{"formula": "trigonal GeSb4Te7", "case": "Y atom occupying a Sb lattice site (YSb) (site 1 of 2), 1/12 substitution", "xc": "optB88-vdW", "remark": "doubtful: it includes the strain energy of another functional's geometry", "ΔE_sub [eV]": -3.36}
{"formula": "kesterite Cu2ZnGeS4", "sg": "#82", "case": "Ga atom occupying a Cu lattice site (GaCu) (site 1 of 2), 1/8 substitution", "xc": "DFT (PBEsol)", "remark": "doubtful", "ΔE_sub [eV]": 1.36}
{"formula": "Au2Cu", "sg": "#139", "case": "Cd atom occupying an Au lattice site (CdAu), 1/18 substitution", "xc": "vdW-DF3-opt1", "remark": "doubtful: it includes the strain energy of another functional's geometry", "ΔE_sub [eV]": -0.23}
{"formula": "D03 Fe3Ga", "sg": "Fm-3m", "case": "Ti substituting for Ga, 1 in 8", "xc": "DFT (r2SCAN)", "remark": "doubtful", "ΔE_sub [eV]": -0.69}
{"formula": "HgZnTe2", "sg": "#1", "case": "Cd atom occupying a Zn lattice site (CdZn) (site 1 of 3), 1/6 substitution", "xc": "TM", "remark": "doubtful: it includes the strain energy of another functional's geometry", "ΔE_sub [eV]": 0.04}
{"formula": "Sr3Au2Rh2Ge4", "sg": "#12", "case": "Ag atom occupying a Rh lattice site (AgRh), 1/6 substitution", "xc": "DFT (r2SCAN)", "ΔE_sub [eV]": 1.79}
{"formula": "Zr2TaRh", "sg": "#123", "case": "W atom occupying a Ta lattice site (WTa), 1/8 substitution", "xc": "rev-vdW-DF2", "remark": "doubtful: it includes the strain energy of another functional's geometry", "ΔE_sub [eV]": 0.07}
{"formula": "dreyerite (BiVO4)", "case": "H atom occupying an O lattice site (H_O), 1/24 substitution", "xc": "DFT (r2SCAN)", "ΔE_sub [eV]": 4.22}